Computed values

With DFT-HSE06, we obtain for Sn on Hf's site next to Ta on Hf's site in monoclinic HfO2 (space group P21/c) (net spin 1 μB at charge -2 and 2 μB at charge -3) (remark: the pair isn't bound at some charges; such energies were too low in their lab check) an optical ionization energy (vertical) for electron detrapping from charge -3 of 0.96 eV.